First-principles data

| formula | symmetry | method | remark | E$_{form}$ [eV atom⁻¹] |
|---|---|---|---|---|
| orthorhombic CdSnPAs | I2$_{1}$2$_{1}$2$_{1}$, no. 24 | PET-MAD-S 1.6 (machine-learned potential) | - | -0.19 |
| cubic Na$_{3}$AsSe$_{4}$ | I$\bar{4}$3m, no. 217 | hybrid DFT (HSE06) | - | -0.80 |
| cubic Ir$_{2}$SnPb$_{3}$ | Pn$\bar{3}$m, no. 224 | PET-MAD-S 1.6 (machine-learned potential) | - | -0.01 |
| V3Nb3Pt2 | Pmm2 | MACE-MPA-0 (machine-learned potential) | - | -0.37 |
| tetragonal Fr$_{2}$K$_{2}$OI$_{2}$ | I4/mmm, no. 139 | DFT (PBEsol) | - | -1.41 |
| rhombohedral Ta$_{2}$W$_{4}$Mo | R$\bar{3}$m, no. 166 | optB88-vdW | doubtful: it includes the strain energy of another functional's geometry | -0.12 |
| rhombohedral Cd$_{3}$Be$_{2}$S$_{4}$Te | R3m, no. 160 | TM | doubtful: it includes the strain energy of another functional's geometry | -0.58 |
| cubic Ba$_{3}$AlO | Pm$\bar{3}$m, no. 221 | rMS-RPBEl | - | -1.02 |
| monoclinic Hf$_{5}$InPt$_{4}$ | C2/m, no. 12 | DFT (r2SCAN) | - | -0.84 |
| orthorhombic HgCd$_{3}$Se$_{2}$Te$_{2}$ | Cmm2, no. 35 | PBEsol+D3 | - | -0.28 |
| rhombohedral YScP$_{2}$ | R$\bar{3}$m, no. 166 | PET-OMAD-S (machine-learned potential) | - | -1.60 |
| monoclinic Cd$_{3}$ZnTe$_{4}$ | Cm, no. 8 | SCAN | doubtful: it includes the strain energy of another functional's geometry | -0.46 |
| tetragonal NbV$_{2}$Al | I4/mmm, no. 139 | DFT (r2SCAN) | - | -0.14 |
| orthorhombic Cu$_{2}$GeSeTe$_{2}$ | Cmc2$_{1}$, no. 36 | DFT (PBEsol) | - | -0.08 |
| monoclinic Y$_{4}$ZrTiZn$_{6}$ | C2/m, no. 12 | hybrid DFT (HSE06) | - | -0.31 |
| trigonal TaZr$_{2}$S$_{5}$Se | P3m1, no. 156 | rVV10 | - | -1.29 |